First-principles data

According to r²SCAN, cubic Lu2BeO4 in Fd-3m has a net moment of 0.00 μB per atom.

At the r²SCAN level, Nb2MoO6 in P2/c shows a net moment of 0.00 μB per atom.

According to r2SCAN+rVV10, rhombohedral Cs3RbCaCr3Br6Cl6 in R-3 has a net moment of 0.60 μB per atom.

At the r²SCAN level, orthorhombic NaV2O4 in Pnma shows a net moment of 0.43 μB per atom.

At the HSE06+D3 level, rhombohedral Ni6O5F2 in R-3m shows a net moment of 0.00 μB per atom.

According to r2SCAN+rVV10, monoclinic V2OS3 in P21/m (remark: the magnetic order is undecided) has a net moment of 0.33 μB per atom.

According to r²SCAN, monoclinic Sr2Pr2FeGa2ReO12 in C2/c (remark: 4f moments left out) has a net moment of 0.00 μB per atom.

At the r2SCAN+rVV10 level, monoclinic MnCuZnP2 in Cm shows a net moment of 0.00 μB per atom.

According to r2SCAN+U+rVV10, monoclinic CrSn2O6 in P21/c (remark: the magnetic order is undecided) has a net moment of 0.22 μB per atom.

At the r2SCAN+rVV10 level, trigonal CdSe in P3221 shows a net moment of 0.00 μB per atom.

According to r²SCAN, hexagonal Li15Au in P-6m2 has a net moment of 0.00 μB per atom.

According to r²SCAN, monoclinic Li2Y2FeS5 in C2/m has a net moment of 0.00 μB per atom.

According to r2SCAN+rVV10, tetragonal Tl4PbTe3 in I4/mcm has a net moment of 0.00 μB per atom.

At the r²SCAN level, tetragonal BaCrHfO6 in P-421m shows a net moment of 0.00 μB per atom.

According to r²SCAN, hexagonal BaSr3Pt5 in P-62m has a net moment of 0.00 μB per atom.

At the r2SCAN0 level, ice VIII (H2O) in I41/amd shows a net moment of 0.00 μB per atom.

At the r²SCAN level, rhombohedral W4Al in R-3m shows a net moment of 0.00 μB per atom.

According to r²SCAN, tetragonal Mn2PdAl in I4/mmm (remark: the magnetic order is undecided) has a net moment of 0.00 μB per atom.

At the GGA-PBEsol level, orthorhombic Fe3AgAl2B3 in Cmcm (remark: the magnetic order is undecided) shows a net moment of 0.37 μB per atom.

According to r²SCAN, monoclinic Ga2HfO3 in Pc has a net moment of 0.00 μB per atom.

According to r²SCAN, monoclinic BaMo2O6 in C2/m has a net moment of 0.00 μB per atom.

At the r²SCAN level, tetragonal ZnMn3O4 in I-42m shows a net moment of 0.00 μB per atom.

According to r²SCAN, hexagonal CdO in P63/mmc has a net moment of 0.00 μB per atom.

At the HSE06+D3 level, hexagonal CdTe in P63mc shows a net moment of 0.00 μB per atom.